crystal, symmetry, case, method, remark, result
CsZn4P3, "P4/mmm, No. 123", "+2.4% uniaxial strain along [001], other dimensions held", r2SCAN, -, E_strain 1.957 meV atom⁻¹; uniaxial tensile stress (negative in compression) 1.422 GPa
Al2Se5, "I4/m, No. 87", +0.5% biaxial strain in the (001) plane, r²SCAN+D3(BJ)-ATM, -, E_strain 0.185 meV atom⁻¹; average in-plane stress (tensile positive) 0.239 GPa
AlP, "P42/mnm, No. 136", "+3% biaxial strain in the (100) plane, other dimensions held", LDA, -, E_strain 22.08 meV atom⁻¹; average in-plane stress (tensile positive) 5.322 GPa
B4N2PAs, "R3m, No. 160", -0.5% uniaxial strain along [0001], PET-MAD-S 1.6 (machine-learned potential), -, E_strain 0.401 meV atom⁻¹; uniaxial tensile stress (negative in compression) -2.854 GPa
MgZrNi2, "Fm-3m, No. 225", +0.75% shear strain between [001] and [110], PET-MAD-S 1.6 (machine-learned potential), -, E_strain 0.119 meV atom⁻¹; shear stress component 0.368 GPa
Ba2Tl2O5, "Ima2, No. 46", -2.4% biaxial strain in the (001) plane, r²SCAN+SOC, -, E_strain 9.693 meV atom⁻¹; average in-plane stress (tensile positive) -3.605 GPa
rhombohedral Sb2Te3, R-3m, +1.6% uniaxial strain along [1-100], r²SCAN+rVV10, -, E_strain 1.420 meV atom⁻¹; uniaxial tensile stress (negative in compression) 0.893 GPa
Mg3CdS4, "P-43m, No. 215", -1.5% uniaxial strain along [001], PET-OMAD-S (machine-learned potential), -, E_strain 0.416 meV atom⁻¹; uniaxial tensile stress (negative in compression) -0.380 GPa
Bi4Sb2S3, "P-3m1, No. 164", +1.5% biaxial strain in the (0001) plane, r²SCAN+D3(BJ), -, E_strain 3.813 meV atom⁻¹; average in-plane stress (tensile positive) 1.421 GPa
Al2NP, P3m1, -1% biaxial strain in the (0001) plane, r2SCAN, -, E_strain 2.307 meV atom⁻¹; average in-plane stress (tensile positive) -2.424 GPa
Ba4P2O, "Cmce, No. 64", +1% biaxial strain in the (001) plane, PET-MAD-S 1.6 (machine-learned potential), -, E_strain 1.164 meV atom⁻¹; average in-plane stress (tensile positive) 0.567 GPa
Al3P2Sb, "I-4m2, No. 119", +2% biaxial strain in the (001) plane, PBEsol, -, E_strain 5.884 meV atom⁻¹; average in-plane stress (tensile positive) 2.014 GPa
Ga4N3As, "P3m1, No. 156", +3% biaxial strain in the (10-10) plane, r²SCAN+D3(BJ)-ATM, doubtful, E_strain 19.11 meV atom⁻¹
KLi2F3, "Immm, No. 71", "+1.6% biaxial strain in the (010) plane, other dimensions held", r2SCAN, -, E_strain 2.137 meV atom⁻¹; average in-plane stress (tensile positive) 1.799 GPa
Sb2S2Te, "R-3m, No. 166", +1.5% biaxial strain in the (0001) plane, optB86b-vdW, -, E_strain 3.098 meV atom⁻¹; average in-plane stress (tensile positive) 1.231 GPa
NbCoGa2, "P4/mmm, No. 123", -2% uniaxial strain along [100], HSE12s, doubtful, E_strain 3.681 meV atom⁻¹; uniaxial tensile stress (negative in compression) -3.199 GPa